{"formula": "(101) YTi2S4I surface", "sg": "P4/mmm", "case": "film 12.4 angstroms in thickness", "xc": "DFT-PBEsol", "E_vac − E_F [eV]": 4.8}
{"formula": "(0001) hexagonal Na3Bi surface", "sg": "P6_3/mmc", "case": "film 9.6 angstroms in thickness", "xc": "DFT (LDA)", "E_vac − E_VBM [eV]": 3.0}
{"formula": "Pt4GeSi", "sg": "C2/m", "case": "Zn on the Si site (Zn_Si), substituted fraction x = 1/4", "xc": "DFT-PBE", "ΔE_sub [eV]": 1.2}
{"formula": "BiSbTe3", "sg": "R3m", "case": "isolated sheet, 3 layers thick", "xc": "HSEsol", "remark": "doubtful", "E_vac − E_VBM [eV]": 5.3}
{"formula": "(10-10) intermetallic AgCu2 surface", "sg": "P-3m1", "case": "film 11.7 angstroms in thickness", "xc": "PET-OMat-S (machine-learned potential)", "surface energy σ [J/m²]": 1.0}
{"formula": "(010) B2NAs surface", "sg": "C2/m", "case": "film 5.3 angstroms in thickness", "xc": "PBE+D3(BJ)", "electron affinity χ [eV]": 4.8}
{"formula": "Pt5TlSi (platinum thallium silicide)", "sg": "P4/mmm", "case": "In on the Tl site (In_Tl), (001) biaxial strain ε_∥ = +2.25% (ordered-cell indexing), 1 of 4 sublattice sites", "xc": "DFT-PBEsol", "cell parameter a [Å]": 4.048, "lattice parameter c [Å]": 6.928, "average bond length at the dopant site (12 nearest neighbors) [Å]": 2.860, "atomic volume change ΔΩ/Ω_0 [%]": -0.415}
{"formula": "ZrTiAs2 (zirconium titanium arsenide)", "sg": "P-6m2", "case": "P on the As site (P_As) (next to 6 Zr), substituted fraction x = 1/16", "xc": "DFT-PBEsol", "ΔE_sub [eV]": -0.3}